Simulation summary

## PbCdTe2 (space group R-3m)
PBE results
elastic constant C44: 19.98 GPa